First-principles data

Formula  Space group  Case  Functional  Remark  Result
breakdown of CHCO already adsorbed on platinum (111) into CH* and CO*  -  -  RPBE//rev-vdW-DF2  not checked against measurements  reaction energy (each species adsorbed separately) -0.95 eV
amorphous HfO2 with 6.7 OH per nm²  -  reaction O-H* + Hf(MeCp)2Me(OMe) → O-Hf(MeCp)2(OMe)* + CH4 (Hf(MeCp)2Me(OMe) = methoxo(methyl)bis(methylcyclopentadienyl)hafnium) at a full inhibitor layer of acetic acid (bound by AcOH + OH* → C2H3O2* + H2O; 6.7 per nm²), less one molecule per cell,, 1.19 nm² cell  rev-vdW-DF2//r²SCAN+rVV10  not checked against measurements; a surface atom is drawn up, over an unknown barrier; one patch of a glass that a learned potential made  reaction energy (from the separated reactants to the adsorbed products) -1.32 eV; reaction energy (from the separated reactants to the separated products) -1.14 eV
Au on Ni's site in amorphous Ni50Zr50  -  mean over sites  PBEsol on r²SCAN geometries  the same calculation in r2SCAN missed its lab check; a learned potential made the glass; only 1 site gave a value; sites were chosen for an easy hop of the host's atom  activation energy of the vacancy hop relative to Ni's own (barrier difference less binding) -0.05 eV
freestanding rutile-type TiO2 (P42/mnm) nanosheet with (001) faces and a thickness of 10 cation layers  -  4 × (NH in place of O) per 84 Å² on each face, 2×2 supercell  one-shot HSE06 on r²SCAN+rVV10 orbitals and geometries  this method missed its lab check; sensitive to the arrangement of H; the k-mesh can miss a band edge  ionisation energy (from the bulk band edge, mean of both faces) 6.32 eV
Ga in place of one Al atom in the top plane of the Al/Ru-terminated RuAl(110) surface  -  -  r²SCAN+rVV10 on rescaled rev-vdW-DF2 geometries  the same calculation in rev-vdW-DF2 missed its lab check on pure metals; the slab may have a lower magnetic state  substitution energy (Ga taken from gaseous GaH3 minus 3/2 H2, Al returned to solid Al) -1.26 eV; segregation energy (from the like site 4.2 Å deep, negative if this site is favored) -0.41 eV
alpha-Al2O3  R-3c  interstitial Pd  HSE06  a lower state may be missing; less sure for a partly filled d or f shell; the host's gap may be too narrow; this method missed its lab check  transition level above valence band (+2/+1) 3.44 eV; transition level below conduction band (+2/+1) 4.67 eV; transition level above valence band (+1/0) 4.18 eV; transition level below conduction band (+1/0) 3.93 eV; transition level above valence band (0/-2) 6.93 eV; transition level below conduction band (0/-2) 1.18 eV
single V atom on freestanding graphene with an alternating N/O-substituted divacancy of 4 rim atoms  -  at its landing site  r²SCAN+rVV10  this method missed its lab check  distance from the sheet's mid-plane 0.58 Å
P segregated interstitially to the Σ9 (114)[1-10] STGB in bcc W  -  one P atom per 0.21 nm² of GB area, tension normal to the GB at 0 K, lateral lattice parameters fixed, 34-site bicrystal, minimum width 4.5 Å, GB spacing 13 Å, strain relative to the length of the clean bicrystal  r2SCAN  -  distance between the W-W neighbours that the load stretches most (at 0% strain) 3.01 Å; radius of the largest void, to the nearest nucleus (at 0% strain) 2.1 Å
bare TiN(100)  -  reaction Zr(NMe2)4 → C8H23N4Zr* + H* (by C-H scission, with the H going to the surface's N; Zr(NMe2)4 = tetrakis(dimethylamido)zirconium), 1.16 nm² cell, gas at 10 Pa  transition-state theory on r²SCAN+rVV10  this method missed its lab check on sticking probabilities; with estimated vibrations  log10 of the prefactor of the reaction from the adsorbed state in s⁻¹ (250 °C) 12.3; log10 of the rate constant of the reaction from the adsorbed state in s⁻¹ (250 °C) 0.9
polar orthorhombic (Pca21) ZrO2  -  (001) film at +3% biaxial strain, uniform polarization reversal through the tetragonal structure  r2SCAN  not checked against measurements; the tetragonal structure is no minimum here, so the path may pass by others  spontaneous polarization (half the charge switched along c) 36.8 μC/cm²
gaseous MgCl(NMe2)  -  name: chloro(dimethylamido)magnesium  ωB97X-D3(BJ)  -  Hirshfeld charge on the Mg atom 0.72 e; Hirshfeld charge on the Cl atom -0.37 e; Hirshfeld charge on the dimethylamido ligand -0.35 e
alpha-quartz SiO2  P3221  Al(Si) center, charge +1, spin 1, about C2 symmetry, nucleus: O with 2 Si at 1.59 to 1.64 Å, 2.55 Å from the atom with the most spin, mean of 2 alike  HSE06  HSE06, which gave the structure, may spread the hole too far  principal ¹⁷O hyperfine value (smallest in size) 4.35 MHz; principal ¹⁷O hyperfine value (middle in size) 4.48 MHz; principal ¹⁷O hyperfine value (largest in size) -13.3 MHz; core-polarization part of the isotropic ¹⁷O hyperfine coupling 4.84 MHz
GaAs:Mg (F-43m, N_Mg = 6.9×10²⁰ cm⁻³, 3.12% of Ga sites)  -  neutral dopants in a periodic supercell, undoped r2SCAN lattice parameters, without SOC  LAK on r²SCAN geometries  not checked against measurements  Fermi level below the valence band edge 0.208 eV; Fermi level below the conduction band edge 1.624 eV
GaSb  F-43m  Ca on Ga's site at the intrinsic stacking fault on (111), q = -1  r2SCAN  not checked against measurements  segregation energy (on the site nearest the fault plane, negative if bound, from the side of the polar fault on which the guest's energy is lower) -0.148 eV
CF2 adsorbed on H-terminated Si(111), with one H on each top Si atom  -  coverage 0.87 per nm², reacted: CHF2 (with H from the surface, on Si)  ωB97M-V//r²SCAN+rVV10  not checked against measurements; other products may be lower  reactive adsorption energy from the gas (negative if exothermic) -2.57 eV
electron-impact fragmentation of CF3CHF gas into a rearranged CF3CH⁺ cation and the atomic anion F⁻  -  parent molecule: 1,2,2,2-tetrafluoroethyl radical  PBE0-D3(BJ)//ωB97X-D3(BJ)  not checked against measurements  thermochemical threshold energy at 0 K 9.48 eV
amorphous Ga-Zn oxide (Ga:Zn = 1:2)  -  Zn atom (bonded to 4 O; 3.86 Å from the defect) at an O vacancy (charge +2; the missing O was bonded to 1 Ga and 2 Zn; nearest metals Zn at 2.5 Å, Zn at 2.5 Å, Ga at 2.9 Å, Ga at 3.1 Å and Ga at 3.4 Å)  r2SCAN  such values missed their lab check; a learned potential made the glass; includes a lasting rearrangement of the glass  quadrupole coupling C_Q of ⁶⁷Zn 28.4 MHz; field-gradient asymmetry η 0.67
gaseous InBr2(NCMe)  -  name: (acetonitrile)dibromoindium  ωB97M-V//ωB97X-D3(BJ)  not checked against measurements  adiabatic electron affinity (the anion is in loosely held pieces) 3.23 eV
a (100) superlattice of rutile TiO2 and SnO2  -  3 and 1 cation planes in turn, stress-free, space group P2/m, the ideal rutile cell's axes  LDA  not checked against measurements; functionals disagree on whether it's polar; undoped rutile TiO2 comes out much too soft  ionic polarization from formal charges 0.0 μC/cm²
3C-SiC  F-43m  Rh(Si) center, charge state +1, free-carrier scattering neglected  r²SCAN + T-matrix and Boltzmann transport  this method missed its lab check on dopants that give free carriers; the defect's scattering is probably a little low; may not be converged in the phonon mesh  lattice thermal conductivity at 300 K (1e17 defects/cm³) 501 W/(m K); lattice thermal conductivity at 300 K (1e18 defects/cm³) 475 W/(m K); lattice thermal conductivity at 300 K (1e19 defects/cm³) 386 W/(m K); lattice thermal conductivity at 300 K (1e20 defects/cm³) 217 W/(m K)
amorphous In-Ga-Zn-O (In:Ga:Zn = 2:1:2)  -  Zn atom (bonded to 5 O; 3.02 Å from the defect) at interstitial H (charge -1; as a hydroxyl; nearest metals Zn at 2.4 Å, Ga at 2.5 Å, Ga at 2.6 Å, In at 2.8 Å and Ga at 2.8 Å)  r2SCAN  not checked against measurements; a learned potential made the glass; the structure isn't a minimum in HSE06; it may ionize in a larger cell; metals trap two of the electrons, and in HSE06 such forms are almost never as stable as charge +1; includes a lasting rearrangement of the glass; without the cell's charged background, about 0.2 eV higher per unit of positive charge; with the core hole its sign may differ  initial-state Zn 1s binding-energy shift (relative to its element's mean in the defect-free film) 0.18 eV; initial-state Zn 1s binding-energy shift (relative to the same atom without the defect) 0.07 eV
hydrogen interstitial defect in amorphous In-Ga-Zn oxide of metal composition In:Ga:Zn = 10:1:1  -  independent structural model 6 with 177 atoms  DD-PBE0  a learned potential made the glass; the activation energy is too high, to judge by measurements  long-range migration barrier from the deepest site (charge +1) 1.46 eV
amorphous In-Ga-Zn oxide (In:Ga:Zn = 5:1:6)  -  O atom (bonded to 1 In and 3 Zn; 3.12 Å from the defect) at an O vacancy holding one H (charge +1; as H on metal; the missing O was bonded to 1 In, 1 Ga and 2 Zn; nearest metals Zn at 1.9 Å, In at 2.0 Å, Ga at 2.9 Å, Zn at 3.5 Å and Zn at 3.6 Å)  HSE06 on r²SCAN geometries  such values missed their lab check; a learned potential made the glass; includes a lasting rearrangement of the glass  quadrupole coupling C_Q of ¹⁷O -1.19 MHz
3R-MoS2  R3m  F(S) center, 3a site, 3-fold coordinated by Mo, average neighbour distance 2.40 Å, with elemental reservoirs  rev-vdW-DF2 with HSE06 band edges  not checked against measurements  formation energy with Fermi level in mid gap -0.31 eV; most stable charge with Fermi level in mid gap 0.00 e
the reaction MoO(CH3)Cl3* + H* → MoOCl3* + CH4* on Mo(321)  -  -  harmonic transition-state theory on optB88-vdW//rev-vdW-DF2  the same calculation in rev-vdW-DF2 missed its lab check on barriers; only an estimate, as no saddle converged; further bonds break past the saddle  log10 of the forward rate constant in s⁻¹ (200 °C, per site at unit coverages) 4.8; log10 of the forward rate constant in s⁻¹ (300 °C, per site at unit coverages) 6.4; log10 of the forward rate constant in s⁻¹ (400 °C, per site at unit coverages) 7.5; log10 of the backward rate constant in s⁻¹ (300 °C, per site at unit coverages) 4.0
TiSi2  Cmcm  off-center N on Si's site, 4c silicon site, first neighbor another silicon atom 2.51 Å away  PBEsol + defect scattering theory  not checked against measurements; another form has nearly the same energy  residual resistivity in the dilute limit (averaged over directions) 96.4 μΩ cm per at.%
a shorted capacitor of tetragonal (P4mm) BaTiO3 (001) between SrO-ended SrRuO3(001) electrodes  -  17 cation planes thick, ending in TiO2, cubic perovskite SrRuO3 strained to fit the film, abrupt single-domain model, with Zr in place of all the outermost cations at its top interface, polarized away from the top interface  PBEsol with a finer k-mesh on r²SCAN+rVV10 geometries  the same calculation in HSE06 missed its lab check; a band edge is near the Fermi level in r2SCAN+rVV10, so carriers may spill into the film  electron barrier (interface that the polarization points away from) 0.63 eV; electron barrier (interface that the polarization points toward) 0.10 eV; hole barrier (interface that the polarization points away from) 1.18 eV; hole barrier (interface that the polarization points toward) 1.71 eV
bare (010) face of beta-phase Ga2O3  -  reaction GaCl3* + pyridine(g) → GaCl3(py)* (py = pyridine) at a top Ga atom (originally bonded to 3 O), lateral cell area of 1.37 nm²  ωB97M-V//r²SCAN+rVV10  not checked against measurements; a state may be metastable; the surface is metastable, as it has a lower form  reaction energy of the ligand's uptake -0.95 eV
orthorhombic Ni2Si  -  structure optimized with r2SCAN, axes chosen so that c > a > b  HSE06 + Boltzmann transport with a constant mean free path  not checked against measurements  transverse orbital magnetoresistance Δρ/ρ (averaged over three axes, with field times mean free path at 100 T nm) 0.97 %; transverse orbital magnetoresistance Δρ/ρ (averaged over three axes, with field times mean free path at 1000 T nm) 22 %; longitudinal orbital magnetoresistance Δρ/ρ (averaged over three axes, with field times mean free path at 100 T nm) 0.60 %; longitudinal orbital magnetoresistance Δρ/ρ (averaged over three axes, with field times mean free path at 1000 T nm) 12 %
PF adsorbed on the Ni/Si-terminated NiSi(111) surface  -  -  rev-vdW-DF2  -  shortest bond from adsorbate P to surface Si 2.35 Å; shortest bond from adsorbate P to surface Ni 2.54 Å; F-P bond length within the adsorbate 1.64 Å
sphalerite ZnTe  -  Ru(i) center  r²SCAN+rVV10 with HSE06 band edges  a lower state may be missing; a further charge may be stable  highest stable charge 2 e
atomic O adsorbed on Ru/Si-terminated CsCl-type RuSi(110) precovered with 13.4 O per nm²  -  0.97 nm² cell  optB88-vdW//rev-vdW-DF2  the same calculation in rev-vdW-DF2 missed its lab check on clean surfaces; the surface itself rearranges; the layer rearranges into a lower form than its reference; may include a further rebuilding of the surface  formation energy (against H2O(g) and H2(g)) -0.52 eV; change in adsorption energy from the clean surface (positive if weaker) -0.19 eV